Ra<sub>2</sub>YSbO<sub>6</sub> [Fm-3m] by PBEsol (remark: without LO-TO splitting) -> ω<sub>max</sub>(Γ) 714 cm-1
SrSnSO<sub>6</sub> [P312] by PBEsol+D3(BJ) -> directionally averaged hole effective mass (harmonic mean) 4.034 m0
ScAlF<sub>6</sub> [R-3] by HSE06+BSE -> ground-state direct-exciton binding energy 3.091 eV, lowest dipole-allowed exciton energy 6.927 eV, refractive index at 589 nm including excitonic effects 1.458
FePd<sub>7</sub> [Fm-3m] by r2SCAN -> softest optical mode frequency at q = 0 (negative if unstable) 58.92 cm-1
ordered Na<sub>0.5</sub>Li<sub>0.5</sub>BeSb [P-3m1] by PBEsol (remark: without LO-TO splitting) -> ω<sub>max</sub>(Γ) 482 cm-1
Hg3STe2 [Imm2] by PBEsol+D3(BJ) -> E<sub>form</sub> -0.11 eV/atom
Ti<sub>2</sub>TaN<sub>3</sub> [Immm] by r2SCAN -> crystal density 8.916 g/cm^3, mean distance to the closest neighbouring atom 2.125 Å, unit-cell parameter a 3.032 Å, b-axis length 4.292 Å, c 9.125 Å, average nearest-neighbor distance at the 6-coordinate Ta site 2.159 Å
Ba<sub>2</sub>Au<sub>2</sub>Sn [Immm], (100) biaxial strain, ε = -1.5% by HSE06 -> calculated bandgap energy 0.00 eV
ordered Cd<sub>0.2</sub>Hg<sub>0.8</sub>S<sub>0.6</sub>Te<sub>0.4</sub> [Cm] by HSE06 -> calculated bandgap energy 0.21 eV
SrPb<sub>5</sub>Se<sub>6</sub> [C2/m] by PBEsol (remark: doubtful) -> directionally averaged hole effective mass (harmonic mean) 0.323 m0
TiIrRhSn [I-4m2] by HSE06 (remark: doubtful: the average over energy may be far from the value at the Fermi level itself, and can even change the other way) -> density of states N(E) averaged over approximately E<sub>F</sub> ± 0.2 eV 0.083 states/eV per atom
ordered Mg<sub>0.8</sub>Zn<sub>0.2</sub>S<sub>0.8</sub>Te<sub>0.2</sub> [I-4] by OFR2 -> average electron effective mass 0.23 m0
eta-AuSn<sub>4</sub> [Ccce] by PET-OMat-S (machine-learned potential) (remark: without LO-TO splitting) -> ω<sub>max</sub>(Γ) 129 cm-1
PdPt<sub>2</sub>Sb<sub>2</sub> [R-3m] by r2SCAN+SOC (remark: doubtful: it includes the strain energy of another functional's geometry) -> E<sub>form</sub> -0.39 eV/atom
RuIn<sub>3</sub> [P4<sub>2</sub>/mnm], (110) biaxial strain, ε = -1% by HSE06 -> calculated bandgap energy 0.50 eV
TaV3 [Fm-3m] by PBEsol -> atomic volume 14.2 Å3/atom
LaGeNO<sub>2</sub> [Imma] by PBEsol -> E<sub>form</sub> -1.96 eV/atom
SC16 GaAs [Pa-3], +3% uniaxial strain along [001], other dimensions held by SevenNet-l3i5 (machine-learned potential) -> softest optical mode frequency at q = 0 (negative if unstable) 57.63 cm-1
K<sub>2</sub>Li<sub>2</sub>ZrTe<sub>4</sub> [C222] by PBEsol -> S-wave velocity of the polycrystalline material 1.291 km s⁻¹, Θ<sub>D</sub> (elastic) 133.8 K
LuScIn<sub>2</sub>N<sub>4</sub> [P2/m] by PBEsol -> E<sub>form</sub> -0.91 eV/atom
CsTiO<sub>6</sub>I [P312], -3% biaxial strain in (0001), no Poisson relaxation by LDA -> calculated minimum direct band gap 2.203 eV
AuAlS<sub>2</sub> [P2/c], +2.25% uniaxial strain parallel to [001] by r2SCAN -> softest optical mode frequency at q = 0 (negative if unstable) 47.49 cm-1
NaGeSb [P6<sub>3</sub>mc], (0001) biaxial strain, ε = +1% by PBEsol -> atomic volume 27.7 Å3/atom
Ag<sub>2</sub>CdSnS<sub>4</sub> [Pm], +3% uniaxial strain parallel to [100] by r2SCAN+rVV10 -> strain energy E<sub>s</sub> 3.537 meV/atom, uniaxial tensile stress (negative in compression) 1.590 GPa
Cu<sub>5</sub>Sn [R32] by PBEsol -> atomic volume 13.0 Å3/atom
3R-tantalum(IV) selenide, [1-100], [11-20] shear strain component = +3% by HSEsol -> density of states N(E) averaged over approximately E<sub>F</sub> ± 0.2 eV 0.630 states/eV per atom, average Fermi velocity 3.366 10⁵ m/s
Hf<sub>4</sub>N<sub>2</sub>AsTe [P-6m2], with the lattice vectors of Hf<sub>4</sub>C<sub>2</sub>AsTe by optB88-vdW -> calculated bandgap energy 0.00 eV
C2InNb4Si [P-6m2] by HSE06 -> calculated bandgap energy 0.00 eV
VAu4 [I4/mmm] by optB88-vdW -> density of states N(E) averaged over approximately E<sub>F</sub> ± 0.2 eV 0.663 states/eV per atom
ordered Mg<sub>0.4</sub>Cd<sub>0.2</sub>Zn<sub>0.4</sub>S [I-4m2], (001) biaxial strain, ε = +3% by r2SCAN -> atomic volume 22.3 Å3/atom
LaNi2Sb2Sr [P-3m1] by SevenNet-l3i5 (machine-learned potential) (remark: without LO-TO splitting) -> ω<sub>max</sub>(Γ) 172 cm-1
ordered Hg<sub>0.75</sub>Zn<sub>0.25</sub>Se [R3m], (11-20) biaxial strain, ε = +1% by PBEsol -> strain energy E<sub>s</sub> 1.347 meV/atom, mean in-plane normal stress in the tension-positive convention 0.807 GPa